Simulation summary

We ran r2SCAN on r2SCAN+rVV10 geometries on a C atom (in a molecule with no bond to the surface; bonded to 3 H and N; one of 4 alike) of intact adsorbed Mo(NtBu)2(NMe2)2 on SiO2(101) (α-cristobalite, OSiMe3: 2.4 nm⁻², OH: 2.4 nm⁻²) (coverage 0.61 per nm²) (remark: one of several forms of this termination) and found that its net Bader charge of the carbon atom in the ground state is 0.38 e, its C Bader charge (core-hole state, incl. hole charge) is -0.77 e, its core-hole-induced increase in the adsorbate's Bader electron count (overestimates CT) is 0.06 and its spread of initial-state C 1s binding-energy shifts over like sites (maximum minus minimum) is 0.36 eV.
When a C atom (in C6O6W; bonded to O and W; C-O 1.15 Å, C-W 2.05 Å; one of 4 alike) of reacted W(CO)6 (turned into C6H2NO6W (with NH2 from the slab, on Hf)) on aminated monoclinic HfO2(001), with 3.8 bridging NH2 and 3.8 bridging OH per nm² (coverage 0.95 per nm²) is calculated with r2SCAN on r2SCAN+rVV10 geometries (remark: the surface is metastable, as it has a lower form; other products may be lower), the net Bader charge of the carbon atom in the ground state is 0.85 e, the C Bader charge (core-hole state, incl. hole charge) is 0.30 e, the core-hole-induced increase in the adsorbate's Bader electron count (overestimates CT) is 0.16 and the spread of initial-state C 1s binding-energy shifts over like sites (maximum minus minimum) is 0.11 eV.